{"compound": "4H-SiC", "system": "+3.6% biaxial strain in the (0001) plane", "method": "DFT-LDA", "mean electronic dielectric constant ε_∞": 7.350, "lab value": "unstrained SiC (4H, P63mc): electronic permittivity 6.56 (in the basal plane)"}
{"compound": "ScAuO₂", "space_group": "P6₃/mmc, #194", "system": "+3% biaxial strain in the (0001) plane", "method": "RPBE", "harmonic average of the effective mass of holes over crystal directions [m_0]": 0.705}